First-principles data

crystal  symmetry  method  result
CoSn₂ (cobalt distannide)  No. 12  r2SCAN  electrons per atom (filled shells, Co 3d) 8.0; band centre from the Fermi level (filled shells, Co 3d) -1.92 eV; electrons per atom (filled shells, Sn 5s) 1.5; band centre from the Fermi level (filled shells, Sn 5s) -7.27 eV; electrons per atom (filled shells, Sn 5p) 2.6; band centre from the Fermi level (filled shells, Sn 5p) -3.76 eV
LaY₄Al  No. 123  r2SCAN  electrons per atom (filled shells, La 5d) 2.5; band centre from the Fermi level (filled shells, La 5d) -0.99 eV; electrons per atom (filled shells, La 4f) 0.1; band centre from the Fermi level (filled shells, La 4f) -0.63 eV; electrons per atom (filled shells, Y 4d) 2.0; band centre from the Fermi level (filled shells, Y 4d) -1.10 eV
C8H17N3O5  P21  r²SCAN+rVV10  electrons per atom (filled shells, C 2p) 2.6; band centre from the valence band top (filled shells, C 2p) -4.83 eV; electrons per atom (filled shells, H 1s) 0.6; band centre from the valence band top (filled shells, H 1s) -5.48 eV; electrons per atom (filled shells, O 2p) 4.8; band centre from the valence band top (filled shells, O 2p) -2.69 eV
AgBi₂InS₅  No. 36  r2SCAN  electrons per atom (filled shells, Ag 4d) 9.8; band centre from the valence band top (filled shells, Ag 4d) -3.20 eV; electrons per atom (filled shells, Bi 6s) 1.9; band centre from the valence band top (filled shells, Bi 6s) -10.59 eV; electrons per atom (filled shells, Bi 6p) 2.2; electrons per atom (filled shells, In 5s) 0.9
LaBTeO₅  No. 61  r2SCAN  electrons per atom (filled shells, Te 5s) 1.4; band centre from the valence band top (filled shells, Te 5s) -8.08 eV; electrons per atom (filled shells, Te 5p) 1.9; band centre from the valence band top (filled shells, Te 5p) -4.04 eV; electrons per atom (filled shells, O 2p) 4.9; band centre from the valence band top (filled shells, O 2p) -2.43 eV
Ba₂AgZn  No. 38  r2SCAN  electrons per atom (filled shells, Ba 5p) 6.0; band centre from the Fermi level (filled shells, Ba 5p) -14.43 eV; electrons per atom (filled shells, Ag 4d) 9.9; band centre from the Fermi level (filled shells, Ag 4d) -5.00 eV; electrons per atom (filled shells, Zn 3d) 10; band centre from the Fermi level (filled shells, Zn 3d) -7.38 eV
Gd₆WO₁₂  No. 148  r2SCAN  electrons per atom (filled shells, Gd 5d) 1.2; band centre from the valence band top (filled shells, Gd 5d) -2.37 eV; electrons per atom (filled shells, Gd 4f) 7.1; band centre from the valence band top (filled shells, Gd 4f) -2.07 eV; electrons per atom (filled shells, W 5d) 3.0; band centre from the valence band top (filled shells, W 5d) -4.48 eV
Sc2Zr4Ge3C3  C2/c  r2SCAN  electrons per atom (filled shells, Sc 3d) 1.8; electrons per atom (filled shells, Zr 4d) 2.9; electrons per atom (filled shells, Ge 4s) 1.5; band centre from the Fermi level (filled shells, Ge 4s) -8.43 eV; electrons per atom (filled shells, Ge 4p) 2.9; band centre from the Fermi level (filled shells, Ge 4p) -2.53 eV
Ca2In3  Fdd2  r2SCAN  electrons per atom (filled shells, In 5s) 1.3; band centre from the Fermi level (filled shells, In 5s) -5.20 eV; electrons per atom (filled shells, In 5p) 2.5; band centre from the Fermi level (filled shells, In 5p) -2.11 eV
TlFeCr2O8  C2/m  r²SCAN+U  electrons per atom (filled shells, Tl 6s) 1.9; band centre from the valence band top (filled shells, Tl 6s) -1.70 eV; electrons per atom (filled shells, Tl 6p) 0.4; band centre from the valence band top (filled shells, Tl 6p) -2.74 eV; electrons per atom (filled shells, Fe 3d) 5.6; band centre from the valence band top (filled shells, Fe 3d) -5.61 eV
Hf₃Ti₃CoTe₂  No. 189  r2SCAN  electrons per atom (filled shells, Hf 5d) 3.4; band centre from the Fermi level (filled shells, Hf 5d) -2.37 eV; electrons per atom (filled shells, Ti 3d) 3.0; band centre from the Fermi level (filled shells, Ti 3d) -1.52 eV; electrons per atom (filled shells, Co 3d) 7.8; band centre from the Fermi level (filled shells, Co 3d) -2.10 eV
Ba₂CuAu₆Ge  No. 166  r2SCAN  electrons per atom (filled shells, Ge 4s) 1.6; band centre from the Fermi level (filled shells, Ge 4s) -9.53 eV; electrons per atom (filled shells, Ge 4p) 3.4; band centre from the Fermi level (filled shells, Ge 4p) -4.02 eV